Crystal & Symmetry & System & Functional & Remark & Result \\
\hline
Ca$_3$S$_2$Se & P-3m1, trigonal & - & GGA-PBEsol & - & CBM effective mass 0.39 m_0 \\
ZnN$_2$F$_2$ & C2/m, monoclinic & - & LDA & without LO-TO splitting & top zone-centre optical mode 2471 1/cm \\
BaMn$_2$Sb$_2$ & I4/mmm, tetragonal & - & PBEsol+DMFT & not the ground state & max. long-lived d moment (PM state) 3.548 μ_B; max. instantaneous d moment 3.680 μ_B \\
W$_4$VC$_5$ & P-6m2, hexagonal & - & PET-OMat-S (machine-learned potential) & - & heat of formation -0.20 eV atom⁻¹ \\
Rb2LaBiS4 & P2/m & - & PET-OMAD-S (machine-learned potential) & - & bulk modulus B 38 GPa \\
Pb2AuI7 & P-1 & - & SG4 & - & computed electronic band gap 0.95 eV \\
Zr$_3$Ti$_6$CN$_2$ & C2/m, monoclinic & - & GGA-PBEsol & - & volume per atom 14.9 Å^3/atom \\
FrAgF$_5$ & C2/m, monoclinic & +2% equibiaxial strain in (010), other strain components zero & HISS & - & computed electronic band gap 0.00 eV \\